compound, system, functional, remark, result
the aqueous oxidation of the Si-C bond of Si(OSiH3)3-CH3 (a cluster model of a low-k organosilicate) by H2O2, "3 further explicit waters, etchant at 1 mol/L, multistep oxidation", ωB97M-V/C-PCM//B3LYP-D4, "this method missed its lab check; probably too high, as this functional overestimates saddles with a long O-O bond", "Gibbs energy of the second transition state relative to the separated reactants (C-O forms, Si-C breaks and O-O breaks, 25 °C) 179.5 kJ/mol"
amorphous Si3N4 with surface densities of 4.3 NH2 and 4.3 NH per nm², "bis(cyclopentadienyl)ruthenium adsorbed on a full inhibitor layer of acetylacetone (enol) (bound by Hacac + NH2* → C5H7O2* + NH3; 3.4 per nm²), in-plane cell area 1.16 nm²", ωB97M-V//r²SCAN+rVV10, not checked against measurements; one patch of a glass that a learned potential made; the slab has a lower form, molecular adsorption energy (negative if bound) -0.72 eV
"Si(100)-(2×1), with one NH2 and one H on each dimer, and every NH2 on the same side of the row", "aniline adsorbed, 1.18 nm² cell", transition-state theory on ωB97M-V//r²SCAN+rVV10, not checked against measurements, Arrhenius activation energy of molecular desorption (250 °C) 0.57 eV; log10 of the rate constant of molecular desorption in s⁻¹ (150 °C) 10.0; log10 of the rate constant of molecular desorption in s⁻¹ (250 °C) 11.4; log10 of the rate constant of molecular desorption in s⁻¹ (350 °C) 12.2; log10 of the rate constant of molecular desorption in s⁻¹ (450 °C) 12.8
orthorhombic (Pca2_1) Hf0.5Zr0.5O2(001) ferroelectric capacitor with Mo(110) electrodes at zero bias, "8 cation planes thick, ordered alloy, bcc Mo strained to fit the film, abrupt single-domain model, polarization counted from cubic fluorite, with W in place of all the outermost cations and 1 O added for each outermost cation at its top interface, polarized toward the top interface", RPBE on r²SCAN+rVV10 geometries, the same calculation in HSE06 missed its lab check, electron barrier (interface that the polarization points away from) 1.48 eV; electron barrier (interface that the polarization points toward) 1.21 eV; hole barrier (interface that the polarization points away from) 2.68 eV; hole barrier (interface that the polarization points toward) 2.95 eV